complex of one oxygen vacancy and one added chlorine atom near the boundary between an amorphous Al<sub>2</sub>O<sub>3</sub> film and bixbyite-phase In<sub>2</sub>O<sub>3</sub>(001), 2.4 Å from interface 1, on the bixbyite In<sub>2</sub>O<sub>3</sub> side; r²SCAN (remark: one site in one model; shallow levels aren't counted); energetically favoured charge state throughout the energy gap of In<sub>2</sub>O<sub>3</sub> in the bixbyite structure 1 e